With r2SCAN meta-GGA, we obtain for SrCo₂Al₉ [#191] a V/N of 17.3 A^3/atom.
Calculations on VCrB₄ [#71] with r2SCAN meta-GGA yield a V/N of 7.9 A^3/atom.
With r2SCAN meta-GGA, we obtain for CaThGe₃ [#71] a V/N of 23.9 A^3/atom.
Calculations on ErNiC₂ [#38] with r2SCAN meta-GGA yield a V/N of 11.7 A^3/atom.